Simulation summary

* adsorbed SiHCl₃ on bare Mo(110), coverage 0.89 per nm², intact: rev-vdW-DF2 (remark: at best metastable, as a reacted form is lower in r2SCAN+rVV10) shortest bond from adsorbate Cl to surface Mo 2.75 Å
* oxygen interstitial in an platinum(111)/amorphous HfO₂/platinum(111) stack, 2.9 Å inside the electrode from interface 1, 9.9×10¹³ per cm²: r2SCAN meta-GGA (remark: one site in one model; only its sign was checked against measurements) shift of the electron barrier (positive if the effective work function rises) 0.00 eV
* clean a-Al₂O₃ surface, reaction MoCl5 → MoCl4* + Cl* at a full inhibitor layer of (dimethylamino)trimethylsilane (bound by SiMe3(NMe2) → SiC4H12N* + CH3*; 0.9 per nm²), 1.11 nm² cell: r2SCAN+rVV10 (remark: not checked against measurements; one patch of a glass that a learned potential made) reaction energy (from the separated reactants to the adsorbed products) -1.61 eV
* hexagonal La₂O₃, Al substituting for La, charge -1, spin 1/2, about Cs symmetry, nucleus: La with 7 O at 2.35 to 2.70 Å, 6.81 Å from the atom with the most spin: r2SCAN on HSE06 geometries (remark: hardly checked against measurements for such a metal; the cell is far too small for this state; the orbital term is left out, and may be large; the isotropic part lacks core polarization) isotropic ¹³⁹La hyperfine coupling a 13.0 MHz, axial ¹³⁹La hyperfine coupling b (A∥ = a + 2b) -0.31 MHz
* diamond cubic Si in Fd-3m, Sb on Si's site next to a vacancy of Si, charge -2, spin 1/2, about D3d symmetry, nucleus: Si with 3 Si at 2.34 to 2.39 Å and 1 Sb at 2.82 Å, with the most spin, mean of 6 alike: HSE06 hybrid DFT (remark: probably depends on the cell's size; sensitive to the k-mesh; rough, as it's sensitive to the k-mesh; the isotropic part lacks core polarization) principal ²⁹Si hyperfine value (smallest in size) -41.9 MHz, principal ²⁹Si hyperfine value (middle in size) -43.2 MHz, principal ²⁹Si hyperfine value (largest in size) -62.3 MHz
* baddeleyite (ZrO₂), H in an interstitial position, charge 0, spin 1/2, about C1 symmetry, nucleus: Zr with 7 O at 2.05 to 2.29 Å, 3.32 Å from the atom with the most spin: HSE06 hybrid DFT (remark: hardly checked against measurements for such a metal; this charge is never the stable one; much of the isotropic part may be the PAW potential's error; the isotropic part is numerically unsure by about 3 MHz; the orbital term is left out, and may be large; the isotropic part lacks core polarization) principal ⁹¹Zr hyperfine value (smallest in size) 5.93 MHz, principal ⁹¹Zr hyperfine value (middle in size) 9.67 MHz, principal ⁹¹Zr hyperfine value (largest in size) 11.7 MHz
* protolytic elimination of HCl from RhCl₃ + HCOOH to form Rh(HCOO)Cl₂ in the gas phase: ωB97X-D3(BJ) (remark: a ground state's spin is unsure) activation entropy at 298 K and 1 bar (from separated reactants, triplet path) -157.3 J/(mol K), zero-point contribution to the activation enthalpy (from separated reactants, triplet path) -7.8 kJ/mol
* Si–N bond cleavage in Si(NH₂)₂F-NHSiH₃ (silicon nitride cluster model) via acid hydrolysis with aqueous H₃O⁺, no further explicit waters, etchant at 1 mol/L, associative path: r2SCAN-D4/SMD//B3LYP-D4 (remark: this method missed its lab check; probably overstates the barrier, as another protonated group would leave first; a lower path may exist; with so few waters the separated reactants lie too high, so the etchant seems too reactive; ωB97M-V's Si-N barriers are far below those from measured etch rates) Gibbs energy barrier at 25 °C (largest rise from the reactants or any minimum reached first) 120.8 kJ/mol, log10 of the Eyring rate per bond in s⁻¹ (25 °C, 1 mol/L of etchant) -8.4
* SiH₃I surface species on NiSi(010) with Ni and Si in the outermost layer (axis lengths b < a < c): RPBE//rev-vdW-DF2 (remark: the same calculation in rev-vdW-DF2 missed its lab check; some starts fell apart, so it may be short-lived) adsorption energy (negative if bound) -0.24 eV, formation energy (against SiH4(g), HI(g) and H2(g)) -0.86 eV
* phenol adsorbed on α-cristobalite SiO2(101) with 2.4 OSiMe3 and 2.4 OH per nm², coverage 0.61 per nm², intact: rev-vdW-DF2//r2SCAN+rVV10 (remark: not checked against measurements; distant slab atoms move, so it may depend on the cell's size; one of several forms of this termination) adsorption energy (negative if bound) -0.85 eV
* clean Ru(0001) surface, reaction [C6H17N2Si]* + HfCpCl3 → Cl* + [C6H17N2Si]Hf(C5H5)Cl2* (HfCpCl3 = trichloro(cyclopentadienyl)hafnium) at a full inhibitor layer of bis(dimethylamino)dimethylsilane (bound by SiMe2(NMe2)2 → SiC6H17N2* + ½ H2; 1.9 per nm²), 1.57 nm² cell: r2SCAN+rVV10 (remark: not checked against measurements) reaction energy (from the separated reactants to the adsorbed products) -0.43 eV
* native oxide of molybdenum, modeled as amorphous MoO₃ with 4.1 OH per nm², reaction O-[C6H11]* + HfCl4 → O-HfCl3* + [C6H11]Cl at a full inhibitor layer of 3-hexyne (bound by hexyne + H* → C6H11*; 2.7 per nm²), less one molecule per cell,, 1.46 nm² cell, gas at 10 Pa: transition-state theory on r2SCAN+rVV10 (remark: not checked against measurements; a structure isn't fully relaxed; from a constrained structure, not a true saddle; one patch of a glass that a learned potential made; with estimated vibrations) log10 of the net rate per site in s⁻¹, ignoring competing reactions (150 °C) -11.6, log10 of the net rate per site in s⁻¹, ignoring competing reactions (250 °C) -9.5, log10 of the net rate per site in s⁻¹, ignoring competing reactions (350 °C) -8.1
* transition state of the gas-phase reaction Si(CH3)3(N(CH3)2) + Si(NH2)(OSiH3)3 → Si(CH3)3(NHSi(OSiH3)3) + HN(CH3)2, singlet path; second reactant: a molecular model of an amino group on oxide; surface modeled: silicon oxynitride: ωB97X-D3(BJ) Si-N distance (breaking bond) 1.91 Å, Si-N Mayer bond order (breaking bond) 0.73, H-N distance (breaking bond) 1.69 Å, H-N Mayer bond order (breaking bond) 0.16, Si-N distance (forming bond) 2.42 Å, Si-N Mayer bond order (forming bond) 0.33
* bare Cu(111), O atom (bonded to N) of intact adsorbed NO, coverage 1.14 per nm²: RPBE ΔSCF on r2SCAN+rVV10 geometries (remark: not checked against measurements) core-level O 1s binding-energy shift (relative to O bonded to 2 H in gaseous H2O, after adding the adsorbate-free surface's work function) -4.68 eV
* the gas-phase dissociative electron attachment e⁻ + HfClBr → HfCl⁻ + Br: CCSD(T)//ωB97X-D3(BJ) (remark: not checked against measurements) thermochemical threshold energy at 0 K 4.08 eV
* monoclinic HfO2 in P21/c, interstitial N, net spin 0 μB at charge +1 and 1 μB at charge 0, in a metastable form at charge 0: DD-r2SCAN + one-dimensional multiphonon theory with HSE06 coupling (remark: depends on the cell's size; the carrier changes its orbital on the way; from an extrapolated curve; near or past the s-wave limit, so it only shows fast capture; such values missed their lab check badly, and real capture can be far faster) direct multiphonon capture cross-section at 300 K (electron capture at charge +1) 7.2e-13 cm²